First-principles data

At the DFT (LDA) level, Mn₃Mg₂STe₄ (R3m, no. 160) (remark: not the ground state) shows a largest on-site spin moment of 4.839 Bohr magnetons.